With HSE06 hybrid DFT, we obtain for Y on Hf's site next to a vacancy of O in HfZrO4 [Pc] (polar orthorhombic phase, Hf and Zr in alternate (001) planes, charge 0, spin 1/2, on the O site with 2 Hf and 1 Zr at a mean 2.11 Å, about C1 symmetry, nucleus: O with 2 Hf at 2.08 to 2.34 Å and 2 Zr at 2.17 to 2.22 Å, 2.22 Å from the atom with the most spin) (remark: the sign means little, as η is near 1) an eQV_zz/h at the ¹⁷O nucleus of 0.95 MHz and an asymmetry parameter η of 0.99.